When Si dangling bond back-bonded to one Ge, one O and one Si near the interface of HfO2/SiO2 on Si0.5Ge0.5(001) pseudomorphically strained to Si (0.4 Å into the Si0.5Ge0.5 from interface 4, the lower (001) face of Si0.5Ge0.5 against SiO2, total charge 0, reaction: among the atoms of Si• + HF, a step that breaks Hf-F and forms Si-F) is calculated with r2SCAN+rVV10 + transition-state theory with a kT/h prefactor (remark: one path at one site in one model; a more direct path may be much lower; the reactants have a lower arrangement; not checked against measurements), the log10(forward rate / 1 s⁻¹) at 125 °C is -7.8 and the log10(forward rate / 1 s⁻¹) at 400 °C is 0.9.